DFT results

compound; symmetry; system; functional; calculated smallest direct gap [eV]
W3MoSe6Te2; #25; +2% strain along the [001] axis, no transverse cell relaxation; HSE06@PBE; 1.363
Ga3PAs2; P63mc; -; DFT (r2SCAN); 1.212
zinc-blende SiGe; F-43m; -; GW (G0W0@PBE); 2.840
SrPbZrTiO6; #99; -1.5% [001] uniaxial strain; GLLB-SC; 4.128
Cu2InGaO4; #164; -; PBE+U; 1.476
GeBi2STe3; -; two-dimensional crystal, uniaxial strain ε_yy = +3%, y in-plane and ⊥ shortest lattice vector; hybrid DFT (HSE06); 0.543
ZrSiO4; #65; -; DFT (PBEsol); 1.365
ordered Sn0.0625Ge0.0625Si0.875; #111; +4.5% strain along the [001] axis, no transverse cell relaxation; HSE06@PBE; 0.787
GaSBr; -; two-dimensional crystal; DFT (PBEsol); 1.524
CdZn2S3; #44; ε_biax = +0.5% in the (100) plane; DFT (PBE); 1.494
W4SSe6Te; #8; ε_biax = -1.5% in the (100) plane; DFT (r2SCAN); 1.364
Bi2OSCl2; #115; lattice fixed to that of Bi2OSBr2; HSE03; 2.357